{"formula": "Hf5ZrO6", "sg": "P-6", "xc": "MACE-MPA-0 (machine-learned potential)", "formation enthalpy [eV/atom]": -2.46}
{"formula": "Zn4AgZr", "sg": "F-43m", "xc": "HSE", "formation enthalpy [eV/atom]": -0.05}
{"formula": "CaBaC4N4S4", "sg": "C2", "xc": "HSE", "formation enthalpy [eV/atom]": -0.47}
{"formula": "GaZnCsF6", "sg": "P312", "xc": "SevenNet-l3i5 (machine-learned potential)", "formation enthalpy [eV/atom]": -2.67}